Simulation summary

Formula, Space group, Theory, Remark, Result
RbSnBr3, #127, HSE06, -, calculated minimum direct band gap 1.09 eV
"0.95 µm of Al3GaSb4, doped to 1e15 cm⁻³", -, PBEsol, -, formation enthalpy from the binaries 3.1 meV atom⁻¹
NaBaMgCu, #129, PBEsol, -, mean atomic volume 30.2 A^3/atom
PbZrF6, #67, r²SCAN, -, ΔH_f -3.53 eV/atom
6-µm-thick 3C-C drift layer doped to 5 × 10¹⁶ cm⁻³, -, PBEsol, -, formation enthalpy from the binaries 0.0 meV atom⁻¹
ZnIr2Se4, #227, PBEsol, -, calculated band gap 0.52 eV
"+0%-strained GaN with In in channel plane 3, separated from the TiN overlayer by 13 ML of AlN", -, PBE, planes in order from the GaN, sheet density 29.2 10¹²/cm²; avg. barrier height 1.77 eV; minimum intralayer buckling δ_min of the nitride planes 0.57 Å; depth of the two-dimensional electron gas 5.78 Å; subband level spacing ΔE_sub 0.969 eV
Ca2PI, R-3m, r²SCAN, -, mass density 3.32 g/cm^3; energy above the convex hull of competing phases -61 meV atom⁻¹; E_coh 3.84 eV/atom